{"formula": "amorphous form of InGaZnO4", "case": "Ga atom (bonded to 4 O; 3.71 Å from the defect) at an O vacancy (charge +2; the missing O was bonded to 1 In, 1 Ga and 1 Zn; nearest metals Ga at 2.1 Å, Zn at 2.1 Å, In at 2.5 Å, Ga at 3.0 Å and Zn at 3.4 Å)", "xc": "r²SCAN", "remark": "such values missed their lab check; a learned potential made the glass", "quadrupole coupling C_Q of ⁷¹Ga [MHz]": 17.4, "field-gradient asymmetry η": 0.54}
{"formula": "amorphous In-Ga-Zn oxide (In:Ga:Zn = 2:1:1)", "case": "O atom (of a hydroxyl; neighbours Ga at 1.94 Å (which has 4 O), Zn at 2.19 Å (5 O), Zn at 2.31 Å (4 O); H at 0.973 Å; 0.97 Å from the defect) at interstitial H (charge +1; as a hydroxyl; nearest metals Zn at 2.4 Å, Ga at 2.5 Å, In at 2.7 Å, Zn at 2.8 Å and Ga at 3.1 Å)", "xc": "HSE06 on r2SCAN geometries", "remark": "such values missed their lab check; a learned potential made the glass", "quadrupole coupling C_Q of ¹⁷O [MHz]": -5.96, "field-gradient asymmetry η": 0.76}
{"formula": "Mo substituting for Si at the coincidence interface of tetragonal MoSi2(110) with TiN(001)", "case": "most stable site, one antisite atom per 1.06 nm², matched at 6:12 surface cells, rotated by 1.7°, TiN strained by 2.7% and -3.8%", "xc": "r²SCAN", "remark": "an idealized interface, with no sites tried inside the TiN", "Voronoi volume of the Mo antisite atom [Å³]": 14.5}
{"formula": "gaseous Hf(OH)2", "xc": "PBE0-D3(BJ)", "Hf-O distance (centre to ligand) [Å]": 1.893, "intrinsic atomic orbital charge on the central Hf [e]": 0.72, "Bader charge on the central Hf [e]": 1.40}
{"formula": "the reaction COOH* → CO* + OH* on N-terminated ε-TaN(10-11)", "xc": "RPBE//rev-vdW-DF2", "remark": "not checked against measurements", "reaction energy (each species adsorbed separately) [eV]": -0.76}
{"formula": "β-Si3N4", "sg": "P6_3/m", "case": "hydrogen–carbon complex (H_i–C_Si), charge -3, atom: Si with 4 N at 1.73 to 2.08 Å and 1 C at 2.00 Å, 2.0 Å from the defect", "xc": "HSE06 ΔSCF on r2SCAN geometries", "remark": "such values missed their lab check; the frozen core may make Si's shifts 10 to 20% too large", "core-level Si 2p binding-energy shift (relative to the perfect crystal) [eV]": -2.28}
{"formula": "gaseous NbMe4", "case": "name: tetramethylniobium", "xc": "binary-encounter-Bethe (BEB) theory on Hartree-Fock orbitals with an ωB97M-V threshold", "remark": "not checked against measurements; Hartree-Fock's electronic state may differ from DFT's", "total electron-impact ionization cross section at 8 eV [Å²]": 0.204, "total electron-impact ionization cross section at 10 eV [Å²]": 0.468, "total electron-impact ionization cross section at 12 eV [Å²]": 1.13, "total electron-impact ionization cross section at 15 eV [Å²]": 2.82, "total electron-impact ionization cross section at 20 eV [Å²]": 7.07, "total electron-impact ionization cross section at 30 eV [Å²]": 12.6}
{"formula": "FeSi-type CoSi", "case": "titanium substituting for cobalt", "xc": "RPBE", "remark": "not checked against measurements", "lowest principal value of the elastic dipole (positive if it expands the crystal) [eV]": 11.3, "middle principal value of the elastic dipole (positive if it expands the crystal) [eV]": 11.3, "highest principal value of the elastic dipole (positive if it expands the crystal) [eV]": 16.7}
{"formula": "[ZrCl(OH)3(H2O)2] in water", "case": "distorted octahedral, singlet", "xc": "ωB97M-V/SMD//B3LYP-D4 with no outer waters", "HOMO energy [eV]": -10.318, "LUMO energy (may be a diffuse state) [eV]": 0.523, "continuum solvation energy [kJ/mol]": -172.1, "dipole moment [D]": 14.02}
{"formula": "rock-salt ZrN", "sg": "Fm-3m", "xc": "PBEsol + Boltzmann transport", "remark": "the same calculation in r2SCAN missed its lab check", "phonon-limited resistivity at 295 K [μΩ cm]": 10.8, "phonon-limited resistivity at 373 K [μΩ cm]": 14.7, "phonon-limited resistivity at 673 K [μΩ cm]": 28.8}
{"formula": "hydroxylated monoclinic ZrO2(-111), with 4.5 bridging OH per nm²", "case": "reaction MoCl5 → MoCl4* + Cl* at a full inhibitor layer of (dimethylamino)trimethylsilane (bound by SiMe3(NMe2) + H* → SiC3H9* + C2H7N; 3.0 per nm²), less one molecule per cell,, 1.33 nm² cell", "xc": "HSE06-D3(BJ)//r2SCAN+rVV10", "remark": "not checked against measurements", "transition-state energy (relative to the separated reactants) [eV]": -1.87, "activation barrier (from the adsorbed state) [eV]": 0.47, "shift of the transition-state energy by the inhibitor (inhibited less uninhibited surface, each at its best site) [eV]": 1.55}
{"formula": "hydroxylated α-Al2O3(0001), with 15.3 bridging OH per nm²", "case": "Br atom (in Br3Hf; bonded to Hf; accepting an H bond from O; Br-Hf 2.56 Å; one of 2 alike) of the adsorbed product of the step O-H* + HfBr4 → O-HfBr3* + HBr, coverage 0.73 per nm²", "xc": "r2SCAN ΔSCF on r2SCAN+rVV10 geometries", "remark": "not checked against measurements; the product may have lower forms", "core-level Br 3d5/2 binding-energy shift (relative to Br bonded to Hf in gaseous HfBr4) [eV]": -3.12, "initial-state part of the Br 3d5/2 shift (relative to Br bonded to Hf in gaseous HfBr4) [eV]": -2.34, "final-state (screening) part of the Br 3d5/2 shift (relative to Br bonded to Hf in gaseous HfBr4) [eV]": -0.78}
{"formula": "surface reaction CH2CH2CH2C_ads → CHCH2CH2C_ads + H_ads on single-crystal Ir(111)", "xc": "harmonic transition-state theory on RPBE//rev-vdW-DF2", "log10 of the forward rate constant in s⁻¹ (200 °C)": 7.5, "log10 of the forward rate constant in s⁻¹ (300 °C)": 8.4, "log10 of the forward rate constant in s⁻¹ (400 °C)": 9.1, "log10 of the backward rate constant in s⁻¹ (300 °C, per site at unit coverages)": 8.5}
{"formula": "indium on the lithium sublattice at the 180-degree (11-20) domain wall in R3c-phase LiNbO3", "case": "the Y wall, charge +2, defect at (0.25, 0.25, 0.25) of the non-polar parent's rhombohedral cell, one defect per 82 Å² of wall", "xc": "PBEsol on r2SCAN+rVV10 geometries", "remark": "not checked against measurements; uncorrected for its images' field, which can attract the wall", "binding energy to the wall (positive if they attract) [eV]": 0.006, "size of its energy difference between the two domains [eV]": 0.001}
{"formula": "pristine NiAl (110) facet", "case": "C atom (in C2H3O; bonded to 3 H and C) of reacted acetic acid (split into C2H3O (on Al and Ni) and OH (on Al and Ni)), coverage 1.08 per nm²", "xc": "PBEsol ΔSCF on r2SCAN+rVV10 geometries", "remark": "its lab check passed, but had no case like this; other products may be lower", "core-level C 1s binding energy (from the Fermi level, calibrated to one measured line) [eV]": 284.83}
{"formula": "hydroxylated wurtzite ZnO(0001), with 5.6 bridging OH per nm², after adsorbing 5.5 HF per nm²", "case": "1.08 nm² cell", "xc": "r2SCAN+rVV10", "remark": "a rebuilt layer, which a real surface needn't reach; the polar slab has an unscreened field", "mean Bader charge (added F bonded to 1 Zn) [e]": -0.78, "mean F-Zn bond length (added F bonded to 1 Zn) [Å]": 1.911}
{"formula": "silicon-doped tetragonal-phase ZrO2 (P42/nmc), doping level 6.25% of cation sites", "case": "clamped to the polar phase's (111) plane at +2% biaxial strain, in its own lowest orientation, one quasi-random Zr30Si2O64 cell", "xc": "LDA", "remark": "not checked against measurements; the tetragonal cell is distorted, and is tetragonal only on average", "mean optical permittivity": 5.36}
{"formula": "the reaction Al(C2H5)Cl* → Al(C2H5)* + Cl* on Al-terminated Al3Ti(110)", "xc": "harmonic transition-state theory on r2SCAN+rVV10//rev-vdW-DF2", "remark": "the same calculation in rev-vdW-DF2 missed its lab check on barriers", "log10 of the forward rate constant in s⁻¹ (200 °C)": 10.0, "log10 of the forward rate constant in s⁻¹ (300 °C)": 10.5, "log10 of the forward rate constant in s⁻¹ (400 °C)": 10.8, "log10 of the backward rate constant in s⁻¹ (300 °C, per site at unit coverages)": 12.3}
{"formula": "4H-SiC", "case": "vacancy–boron complex (Vac_C–B_C), 4H polytype, charge 0, spin 1/2, on the quasi-cubic site of C and the quasi-cubic site of C, about C1 symmetry, nucleus: C with 4 Si at 1.86 to 1.90 Å, 1.86 Å from the atom with the most spin", "xc": "HSE", "isotropic ¹³C hyperfine coupling a [MHz]": 20.1, "axial ¹³C hyperfine coupling b (A∥ = a + 2b) [MHz]": 2.96, "net spin on the atom (in its Voronoi cell) [electrons]": 0.032, "net s spin on the atom (in its PAW sphere) [electrons]": 0.003, "net p spin on the atom (in its PAW sphere) [electrons]": 0.014}
{"formula": "orthorhombic Si2N2O", "sg": "Cmc2_1", "case": "oxygen-on-nitrogen antisite, charge 0, spin 1/2, about C1 symmetry, nucleus: Si with 1 O at 1.62 Å and 2 N at 1.75 Å, with the most spin", "xc": "HSE", "remark": "this charge is never the stable one", "net spin on the atom (in its Voronoi cell) [electrons]": 0.627, "net s spin on the atom (in its PAW sphere) [electrons]": 0.107, "net p spin on the atom (in its PAW sphere) [electrons]": 0.169, "net d spin on the atom (in its PAW sphere) [electrons]": 0.018}
{"formula": "(11-24)[1-100] symmetrical tilt boundary in hexagonal close-packed titanium", "xc": "LAK + Landauer transport", "remark": "the same calculation in r2SCAN missed its lab check; the boundary changed form in its last relaxation", "specific resistance [fΩ m²]": 7.79, "mean electron reflection probability [%]": 83.2, "Landauer conductance per area [×10¹⁵ S/m²]": 0.1068}
{"formula": "gaseous Mo(NtBu)(OH)⁺", "case": "triplet, cation of: (tert-butylimido)(hydroxo)molybdenum", "xc": "ωB97X-D3(BJ)", "Hirshfeld charge on the Mo atom [e]": 0.97, "Hirshfeld charge on the tert-butylimido ligand [e]": 0.12, "Hirshfeld charge on the hydroxo ligand [e]": -0.09, "Hirshfeld spin population on the Mo atom": 2.01, "Hirshfeld spin population on the tert-butylimido ligand": -0.11, "Hirshfeld spin population on the hydroxo ligand": 0.10}
{"formula": "aniline adsorbed on bare Pd(111)", "case": "coverage 0.95 per nm², intact", "xc": "vdW-DF2", "remark": "the same calculation in r2SCAN+rVV10 missed its lab check", "adsorption energy (negative if bound) [eV]": -0.93}
{"formula": "a shorted capacitor of wurtzite Al0.67Sc0.33N (0001) between Mo(110) electrodes", "case": "8 cation planes thick, ordered alloy with zigzag chains of the rarer cation, bcc Mo strained to fit the film, abrupt single-domain model, with 2/3 N added for each outermost cation at its top interface, polarized toward the top interface", "xc": "RPBE on r2SCAN+rVV10 geometries", "remark": "not checked against measurements; includes any change in the interface's reconstruction", "energy change from the stoichiometric interface (relative to N2 at 0 K, uncorrected) [eV per N added]": -1.34}